First-principles data

With DFT (LDA), we obtain for SrCa3Au2O4Cl2 [Pm] (remark: doubtful: it includes the strain energy of another functional's geometry) an alloy formation enthalpy from the R-3m parent compounds Ca₂AuO₂Cl and Sr₂AuO₂Cl of 8.682 meV per atom.